Relaxed structures from a DFT study of Al(N(CH3)2)Cl adsorbed on Al/Cu-terminated η2-CuAl(001) (axes b < c < a)

They can include metastable forms and reference structures, such as a clean host or a free molecule. Learned potentials proposed many of the starting structures, and made any amorphous part.

A slab (Al61C2ClCu55H6N), relaxed in rev-vdW-DF2 with the first 80 atoms held:
126
Lattice="11.861 0 0 -5.7262 10.3872 0 0 0 27.5" pbc="T T F"
Al 3.222 1.439 6
Cu 5.719 1.651 6.026
Al -0.295 3.516 6
Cu 2.202 3.728 6.026
Al 8.048 5.594 6
Cu -1.315 5.806 6.026
Al 4.531 7.671 6
Cu 7.028 7.883 6.026
Al 1.013 9.749 6
Cu 3.511 9.961 6.026
Al 8.217 1.863 6.053
Al 4.699 3.94 6.053
Al 1.182 6.018 6.053
Al -2.335 8.095 6.053
Al 6.008 10.173 6.053
Cu 1.074 1.818 7.314
Cu 9.417 3.895 7.314
Cu 5.9 5.973 7.314
Cu 2.382 8.05 7.314
Cu -1.135 10.128 7.314
Cu 10.333 1.429 7.399
Cu 6.815 3.507 7.399
Cu 3.298 5.584 7.399
Cu -0.219 7.662 7.399
Cu -3.737 9.739 7.399
Al 5.745 1.694 8.638
Al 2.228 3.772 8.638
Al -1.29 5.849 8.638
Al 7.054 7.926 8.638
Al 3.536 10.004 8.638
Al 2.954 0.985 8.86
Al -0.563 3.063 8.86
Al 7.78 5.14 8.86
Al 4.263 7.217 8.86
Al 0.745 9.295 8.86
Al 0.163 0.276 9.083
Al 8.507 2.353 9.083
Al 4.989 4.431 9.083
Al 1.472 6.508 9.083
Al -2.046 8.586 9.083
Cu 7.436 0.541 10.321
Cu 3.919 2.618 10.321
Cu 0.401 4.696 10.321
Cu -3.116 6.773 10.321
Cu 5.227 8.851 10.321
Cu 4.834 0.152 10.406
Cu 1.317 2.229 10.406
Cu -2.201 4.307 10.406
Cu 6.143 6.384 10.406
Cu 2.625 8.462 10.406
Al 9.552 0.107 11.668
Cu 0.189 0.319 11.694
Al 2.686 0.531 11.72
Al 6.035 2.185 11.668
Cu 8.532 2.397 11.694
Al -0.832 2.608 11.72
Al 2.517 4.262 11.668
Cu 5.015 4.474 11.694
Al 7.512 4.686 11.72
Al -1 6.34 11.668
Cu 1.497 6.551 11.694
Al 3.995 6.763 11.72
Al -4.518 8.417 11.668
Cu -2.02 8.629 11.694
Al 0.477 8.841 11.72
Cu 7.404 0.486 12.982
Cu 3.886 2.564 12.982
Cu 0.369 4.641 12.982
Cu -3.148 6.718 12.982
Cu 5.195 8.796 12.982
Cu 4.802 0.097 13.067
Cu 1.284 2.175 13.067
Cu -2.233 4.252 13.067
Cu 6.111 6.33 13.067
Cu 2.593 8.407 13.067
Al 0.214 0.362 14.305
Al 8.557 2.44 14.305
Al 5.04 4.517 14.305
Al 1.523 6.595 14.305
Al -1.995 8.672 14.305
Al 5.784 1.756 14.526
Al 2.264 3.834 14.537
Al -1.255 5.913 14.527
Al 7.088 7.96 14.581
Al 3.549 10.049 14.582
Al 2.975 1.029 14.739
Al -0.535 3.102 14.739
Al 7.831 5.16 14.733
Al 0.738 9.349 14.733
Al 4.293 7.269 14.772
Cu 10.297 1.273 16.083
Cu 6.734 3.361 16.057
Cu 3.215 5.443 16.09
Cu -0.307 7.52 16.057
Cu 5.477 9.274 16.07
Cu -3.856 9.632 16.082
Cu 7.697 0.98 16.174
Cu 4.175 3.061 16.167
Cu 0.665 5.134 16.167
Cu -2.857 7.214 16.174
Al 8.94 3.059 17.095
Al 5.433 5.159 17.123
Al 1.896 7.249 17.122
Al -1.638 9.306 17.095
Cu 3.038 1.138 17.226
Cu -0.47 3.21 17.227
Cu 7.881 5.282 17.229
Cu 0.821 9.452 17.229
Al 5.515 1.312 17.303
Al 1.963 3.323 17.275
Al -1.514 5.463 17.303
Cu 4.361 7.384 17.269
Al 0.516 0.873 17.503
Al 6.897 7.558 17.453
Al 3.289 9.691 17.456
Al 5.283 8.948 19.071
N 0.144 0.239 19.353
H 10.246 1.42 19.599
H -3.704 9.644 19.596
C 11.185 1.21 20.13
C -4.335 10.371 20.127
H 1.962 0.919 20.253
H -0.127 2.158 20.261
H 10.947 0.795 21.123
Cl 4.856 8.214 21.057
H -4.583 9.966 21.121

A slab (Al61C2ClCu55H6N), relaxed in rev-vdW-DF2 with the first 80 atoms held:
126
Lattice="11.861 0 0 -5.7262 10.3872 0 0 0 27.5" pbc="T T F"
Al 3.222 1.439 6
Cu 5.719 1.651 6.026
Al -0.295 3.516 6
Cu 2.202 3.728 6.026
Al 8.048 5.594 6
Cu -1.315 5.806 6.026
Al 4.531 7.671 6
Cu 7.028 7.883 6.026
Al 1.013 9.749 6
Cu 3.511 9.961 6.026
Al 8.217 1.863 6.053
Al 4.699 3.94 6.053
Al 1.182 6.018 6.053
Al -2.335 8.095 6.053
Al 6.008 10.173 6.053
Cu 1.074 1.818 7.314
Cu 9.417 3.895 7.314
Cu 5.9 5.973 7.314
Cu 2.382 8.05 7.314
Cu -1.135 10.128 7.314
Cu 10.333 1.429 7.399
Cu 6.815 3.507 7.399
Cu 3.298 5.584 7.399
Cu -0.219 7.662 7.399
Cu -3.737 9.739 7.399
Al 5.745 1.694 8.638
Al 2.228 3.772 8.638
Al -1.29 5.849 8.638
Al 7.054 7.926 8.638
Al 3.536 10.004 8.638
Al 2.954 0.985 8.86
Al -0.563 3.063 8.86
Al 7.78 5.14 8.86
Al 4.263 7.217 8.86
Al 0.745 9.295 8.86
Al 0.163 0.276 9.083
Al 8.507 2.353 9.083
Al 4.989 4.431 9.083
Al 1.472 6.508 9.083
Al -2.046 8.586 9.083
Cu 7.436 0.541 10.321
Cu 3.919 2.618 10.321
Cu 0.401 4.696 10.321
Cu -3.116 6.773 10.321
Cu 5.227 8.851 10.321
Cu 4.834 0.152 10.406
Cu 1.317 2.229 10.406
Cu -2.201 4.307 10.406
Cu 6.143 6.384 10.406
Cu 2.625 8.462 10.406
Al 9.552 0.107 11.668
Cu 0.189 0.319 11.694
Al 2.686 0.531 11.72
Al 6.035 2.185 11.668
Cu 8.532 2.397 11.694
Al -0.832 2.608 11.72
Al 2.517 4.262 11.668
Cu 5.015 4.474 11.694
Al 7.512 4.686 11.72
Al -1 6.34 11.668
Cu 1.497 6.551 11.694
Al 3.995 6.763 11.72
Al -4.518 8.417 11.668
Cu -2.02 8.629 11.694
Al 0.477 8.841 11.72
Cu 7.404 0.486 12.982
Cu 3.886 2.564 12.982
Cu 0.369 4.641 12.982
Cu -3.148 6.718 12.982
Cu 5.195 8.796 12.982
Cu 4.802 0.097 13.067
Cu 1.284 2.175 13.067
Cu -2.233 4.252 13.067
Cu 6.111 6.33 13.067
Cu 2.593 8.407 13.067
Al 0.214 0.362 14.305
Al 8.557 2.44 14.305
Al 5.04 4.517 14.305
Al 1.523 6.595 14.305
Al -1.995 8.672 14.305
Al 5.777 1.752 14.522
Al 2.273 3.856 14.512
Al 7.095 7.991 14.523
Al 3.579 10.068 14.507
Al -1.267 5.882 14.621
Al 2.973 1.036 14.738
Al -0.512 3.077 14.73
Al 7.769 5.188 14.728
Al 4.29 7.26 14.747
Al 0.765 9.327 14.73
Cu 10.245 1.266 16.057
Cu 4.17 3.055 16.144
Cu 6.721 3.353 16.056
Cu 3.186 5.464 16.091
Cu -2.856 7.186 16.143
Cu 5.499 9.271 16.147
Cu -3.797 9.587 16.066
Cu 7.683 0.959 16.153
Cu 0.643 5.134 16.16
Cu -0.28 7.529 16.16
Al 0.581 0.955 17.123
Al 8.908 3.03 17.134
Al 5.391 5.133 17.115
Cu 3.031 1.163 17.233
Cu -0.477 3.164 17.213
Cu 7.833 5.269 17.218
Cu 4.399 7.364 17.248
Cu 0.826 9.436 17.223
Al 3.286 9.553 17.225
Al 5.498 1.285 17.282
Al 1.98 3.381 17.257
Al 6.86 7.54 17.32
Al -1.687 9.327 17.302
Al -1.581 5.356 17.496
Al 1.963 7.136 17.477
Al -0.469 7.196 18.736
N 1.327 6.953 19.411
H 1.101 4.84 19.495
Cl -1.726 8.736 19.79
H 1.647 9.016 19.841
H 2.668 5.455 20.118
C 1.582 5.649 20.065
C 1.852 8.031 20.285
H 2.943 7.926 20.415
H 1.173 5.641 21.09
H 1.369 7.984 21.276

A slab (Al61C2ClCu55H6N), relaxed in rev-vdW-DF2 with the first 80 atoms held:
126
Lattice="11.861 0 0 -5.7262 10.3872 0 0 0 27.5" pbc="T T F"
Al 3.222 1.439 6
Cu 5.719 1.651 6.026
Al -0.295 3.516 6
Cu 2.202 3.728 6.026
Al 8.048 5.594 6
Cu -1.315 5.806 6.026
Al 4.531 7.671 6
Cu 7.028 7.883 6.026
Al 1.013 9.749 6
Cu 3.511 9.961 6.026
Al 8.217 1.863 6.053
Al 4.699 3.94 6.053
Al 1.182 6.018 6.053
Al -2.335 8.095 6.053
Al 6.008 10.173 6.053
Cu 1.074 1.818 7.314
Cu 9.417 3.895 7.314
Cu 5.9 5.973 7.314
Cu 2.382 8.05 7.314
Cu -1.135 10.128 7.314
Cu 10.333 1.429 7.399
Cu 6.815 3.507 7.399
Cu 3.298 5.584 7.399
Cu -0.219 7.662 7.399
Cu -3.737 9.739 7.399
Al 5.745 1.694 8.638
Al 2.228 3.772 8.638
Al -1.29 5.849 8.638
Al 7.054 7.926 8.638
Al 3.536 10.004 8.638
Al 2.954 0.985 8.86
Al -0.563 3.063 8.86
Al 7.78 5.14 8.86
Al 4.263 7.217 8.86
Al 0.745 9.295 8.86
Al 0.163 0.276 9.083
Al 8.507 2.353 9.083
Al 4.989 4.431 9.083
Al 1.472 6.508 9.083
Al -2.046 8.586 9.083
Cu 7.436 0.541 10.321
Cu 3.919 2.618 10.321
Cu 0.401 4.696 10.321
Cu -3.116 6.773 10.321
Cu 5.227 8.851 10.321
Cu 4.834 0.152 10.406
Cu 1.317 2.229 10.406
Cu -2.201 4.307 10.406
Cu 6.143 6.384 10.406
Cu 2.625 8.462 10.406
Al 9.552 0.107 11.668
Cu 0.189 0.319 11.694
Al 2.686 0.531 11.72
Al 6.035 2.185 11.668
Cu 8.532 2.397 11.694
Al -0.832 2.608 11.72
Al 2.517 4.262 11.668
Cu 5.015 4.474 11.694
Al 7.512 4.686 11.72
Al -1 6.34 11.668
Cu 1.497 6.551 11.694
Al 3.995 6.763 11.72
Al -4.518 8.417 11.668
Cu -2.02 8.629 11.694
Al 0.477 8.841 11.72
Cu 7.404 0.486 12.982
Cu 3.886 2.564 12.982
Cu 0.369 4.641 12.982
Cu -3.148 6.718 12.982
Cu 5.195 8.796 12.982
Cu 4.802 0.097 13.067
Cu 1.284 2.175 13.067
Cu -2.233 4.252 13.067
Cu 6.111 6.33 13.067
Cu 2.593 8.407 13.067
Al 0.214 0.362 14.305
Al 8.557 2.44 14.305
Al 5.04 4.517 14.305
Al 1.523 6.595 14.305
Al -1.995 8.672 14.305
Al 5.805 1.755 14.535
Al 2.268 3.836 14.527
Al -1.249 5.915 14.532
Al 7.089 7.997 14.522
Al 3.553 10.057 14.58
Al 2.974 1.036 14.74
Al -0.54 3.113 14.743
Al 7.816 5.189 14.74
Al 4.312 7.244 14.732
Al 0.746 9.36 14.746
Cu 6.772 3.37 16.035
Cu 10.23 1.316 16.055
Cu 3.225 5.438 16.058
Cu -0.294 7.529 16.073
Cu -3.817 9.598 16.052
Cu 4.186 3.045 16.168
Cu 0.672 5.151 16.181
Cu -2.853 7.215 16.171
Cu 5.472 9.293 16.178
Cu 7.722 0.975 16.256
Al 0.571 0.999 17.076
Al 5.424 5.101 17.13
Al 1.931 7.26 17.101
Al -1.629 9.294 17.137
Cu 3.019 1.134 17.245
Cu -0.459 3.227 17.23
Cu 7.872 5.301 17.233
Cu 4.384 7.332 17.227
Al 5.463 1.291 17.307
Al 2.008 3.39 17.304
Al -1.537 5.429 17.275
Al 6.826 7.544 17.301
Cu 0.847 9.462 17.25
Al 8.905 3.032 17.478
Al 3.403 9.579 17.529
Al 7.851 1.266 18.954
H 10.745 1.112 19.434
N 3.338 10.195 19.433
H 1.788 8.819 19.927
C 10.348 0.266 20.014
H 5.362 9.832 20.007
C 2.76 9.152 20.319
Cl 6.261 1.512 20.424
H 3.433 8.28 20.38
H 10.204 0.597 21.056
H 2.603 9.56 21.33

A slab (Al61C2ClCu55H6N), relaxed in rev-vdW-DF2 with the first 80 atoms held:
126
Lattice="11.861 0 0 -5.7262 10.3872 0 0 0 27.5" pbc="T T F"
Al 3.222 1.439 6
Cu 5.719 1.651 6.026
Al -0.295 3.516 6
Cu 2.202 3.728 6.026
Al 8.048 5.594 6
Cu -1.315 5.806 6.026
Al 4.531 7.671 6
Cu 7.028 7.883 6.026
Al 1.013 9.749 6
Cu 3.511 9.961 6.026
Al 8.217 1.863 6.053
Al 4.699 3.94 6.053
Al 1.182 6.018 6.053
Al -2.335 8.095 6.053
Al 6.008 10.173 6.053
Cu 1.074 1.818 7.314
Cu 9.417 3.895 7.314
Cu 5.9 5.973 7.314
Cu 2.382 8.05 7.314
Cu -1.135 10.128 7.314
Cu 10.333 1.429 7.399
Cu 6.815 3.507 7.399
Cu 3.298 5.584 7.399
Cu -0.219 7.662 7.399
Cu -3.737 9.739 7.399
Al 5.745 1.694 8.638
Al 2.228 3.772 8.638
Al -1.29 5.849 8.638
Al 7.054 7.926 8.638
Al 3.536 10.004 8.638
Al 2.954 0.985 8.86
Al -0.563 3.063 8.86
Al 7.78 5.14 8.86
Al 4.263 7.217 8.86
Al 0.745 9.295 8.86
Al 0.163 0.276 9.083
Al 8.507 2.353 9.083
Al 4.989 4.431 9.083
Al 1.472 6.508 9.083
Al -2.046 8.586 9.083
Cu 7.436 0.541 10.321
Cu 3.919 2.618 10.321
Cu 0.401 4.696 10.321
Cu -3.116 6.773 10.321
Cu 5.227 8.851 10.321
Cu 4.834 0.152 10.406
Cu 1.317 2.229 10.406
Cu -2.201 4.307 10.406
Cu 6.143 6.384 10.406
Cu 2.625 8.462 10.406
Al 9.552 0.107 11.668
Cu 0.189 0.319 11.694
Al 2.686 0.531 11.72
Al 6.035 2.185 11.668
Cu 8.532 2.397 11.694
Al -0.832 2.608 11.72
Al 2.517 4.262 11.668
Cu 5.015 4.474 11.694
Al 7.512 4.686 11.72
Al -1 6.34 11.668
Cu 1.497 6.551 11.694
Al 3.995 6.763 11.72
Al -4.518 8.417 11.668
Cu -2.02 8.629 11.694
Al 0.477 8.841 11.72
Cu 7.404 0.486 12.982
Cu 3.886 2.564 12.982
Cu 0.369 4.641 12.982
Cu -3.148 6.718 12.982
Cu 5.195 8.796 12.982
Cu 4.802 0.097 13.067
Cu 1.284 2.175 13.067
Cu -2.233 4.252 13.067
Cu 6.111 6.33 13.067
Cu 2.593 8.407 13.067
Al 0.214 0.362 14.305
Al 8.557 2.44 14.305
Al 5.04 4.517 14.305
Al 1.523 6.595 14.305
Al -1.995 8.672 14.305
Al 5.78 1.768 14.522
Al 7.099 7.991 14.525
Al 3.575 10.068 14.532
Al 2.236 3.827 14.585
Al -1.235 5.899 14.556
Al 3.006 1.015 14.737
Al -0.553 3.108 14.719
Al 7.789 5.194 14.733
Al 4.287 7.266 14.74
Al 0.777 9.343 14.739
Cu -0.266 7.526 16.046
Cu 10.255 1.297 16.066
Cu 6.732 3.369 16.053
Cu 3.197 5.474 16.055
Cu -3.805 9.594 16.055
Cu 7.7 0.996 16.172
Cu 4.155 3.068 16.184
Cu -2.836 7.195 16.178
Cu 5.506 9.308 16.173
Cu 0.671 5.145 16.276
Al 0.617 1.025 17.096
Al 8.933 3.082 17.128
Al 5.395 5.159 17.078
Al -1.608 9.265 17.128
Cu 3.071 1.103 17.238
Cu -0.466 3.23 17.207
Cu 7.84 5.292 17.235
Cu 4.384 7.394 17.225
Cu 0.84 9.478 17.229
Al 5.513 1.323 17.301
Al 6.846 7.548 17.303
Al 3.307 9.613 17.281
Al -1.583 5.472 17.429
Al 1.906 7.246 17.415
Al 2.075 3.338 17.527
Al 0.908 5.482 18.858
N 1.986 3.979 19.451
H 3.737 5.183 19.476
H 0.352 2.688 19.89
Cl -1.079 5.778 19.907
H 3.972 3.504 20.064
C 3.282 4.366 20.056
C 1.324 2.975 20.318
H 1.949 2.069 20.405
H 3.14 4.715 21.093
H 1.156 3.389 21.326

A slab (Al61C2ClCu55H6N), relaxed in rev-vdW-DF2 with the first 80 atoms held:
126
Lattice="11.861 0 0 -5.7262 10.3872 0 0 0 27.5" pbc="T T F"
Al 3.222 1.439 6
Cu 5.719 1.651 6.026
Al -0.295 3.516 6
Cu 2.202 3.728 6.026
Al 8.048 5.594 6
Cu -1.315 5.806 6.026
Al 4.531 7.671 6
Cu 7.028 7.883 6.026
Al 1.013 9.749 6
Cu 3.511 9.961 6.026
Al 8.217 1.863 6.053
Al 4.699 3.94 6.053
Al 1.182 6.018 6.053
Al -2.335 8.095 6.053
Al 6.008 10.173 6.053
Cu 1.074 1.818 7.314
Cu 9.417 3.895 7.314
Cu 5.9 5.973 7.314
Cu 2.382 8.05 7.314
Cu -1.135 10.128 7.314
Cu 10.333 1.429 7.399
Cu 6.815 3.507 7.399
Cu 3.298 5.584 7.399
Cu -0.219 7.662 7.399
Cu -3.737 9.739 7.399
Al 5.745 1.694 8.638
Al 2.228 3.772 8.638
Al -1.29 5.849 8.638
Al 7.054 7.926 8.638
Al 3.536 10.004 8.638
Al 2.954 0.985 8.86
Al -0.563 3.063 8.86
Al 7.78 5.14 8.86
Al 4.263 7.217 8.86
Al 0.745 9.295 8.86
Al 0.163 0.276 9.083
Al 8.507 2.353 9.083
Al 4.989 4.431 9.083
Al 1.472 6.508 9.083
Al -2.046 8.586 9.083
Cu 7.436 0.541 10.321
Cu 3.919 2.618 10.321
Cu 0.401 4.696 10.321
Cu -3.116 6.773 10.321
Cu 5.227 8.851 10.321
Cu 4.834 0.152 10.406
Cu 1.317 2.229 10.406
Cu -2.201 4.307 10.406
Cu 6.143 6.384 10.406
Cu 2.625 8.462 10.406
Al 9.552 0.107 11.668
Cu 0.189 0.319 11.694
Al 2.686 0.531 11.72
Al 6.035 2.185 11.668
Cu 8.532 2.397 11.694
Al -0.832 2.608 11.72
Al 2.517 4.262 11.668
Cu 5.015 4.474 11.694
Al 7.512 4.686 11.72
Al -1 6.34 11.668
Cu 1.497 6.551 11.694
Al 3.995 6.763 11.72
Al -4.518 8.417 11.668
Cu -2.02 8.629 11.694
Al 0.477 8.841 11.72
Cu 7.404 0.486 12.982
Cu 3.886 2.564 12.982
Cu 0.369 4.641 12.982
Cu -3.148 6.718 12.982
Cu 5.195 8.796 12.982
Cu 4.802 0.097 13.067
Cu 1.284 2.175 13.067
Cu -2.233 4.252 13.067
Cu 6.111 6.33 13.067
Cu 2.593 8.407 13.067
Al 0.214 0.362 14.305
Al 8.557 2.44 14.305
Al 5.04 4.517 14.305
Al 1.523 6.595 14.305
Al -1.995 8.672 14.305
Al 5.776 1.769 14.539
Al 7.102 8.001 14.539
Al 3.575 10.062 14.535
Al 2.28 3.806 14.564
Al -1.289 5.884 14.601
Al 3.003 1.019 14.741
Al -0.546 3.102 14.725
Al 7.782 5.21 14.751
Al 4.299 7.269 14.754
Al 0.78 9.352 14.757
Cu 10.25 1.29 16.035
Cu 6.745 3.376 16.066
Cu 0.673 5.121 16.096
Cu 3.218 5.451 16.079
Cu -0.298 7.535 16.068
Cu -3.819 9.62 16.088
Cu 7.7 0.997 16.181
Cu 4.175 3.102 16.239
Cu -2.83 7.232 16.215
Cu 5.505 9.319 16.197
Al 0.61 1.066 17.14
Al 8.963 3.108 17.115
Al 5.449 5.18 17.1
Al 1.915 7.272 17.053
Al -1.611 9.344 17.113
Cu 3.042 1.188 17.233
Cu -0.467 3.21 17.193
Cu 4.374 7.398 17.249
Al 5.519 1.339 17.321
Cu 7.923 5.307 17.252
Al 6.848 7.553 17.321
Cu 0.843 9.478 17.263
Al 3.322 9.648 17.325
Al 2.054 3.519 17.551
Al -1.436 5.582 17.552
Al -0.131 4.073 19.366
H 2.002 6.15 19.433
N 1.841 4.024 19.491
H 3.517 5.312 19.851
H 1.907 1.961 20.036
C 2.42 5.293 19.984
H 3.429 2.851 20.305
C 2.33 2.923 20.363
H 2.188 5.428 21.054
Cl -0.904 3.732 21.333
H 2.032 3.1 21.408
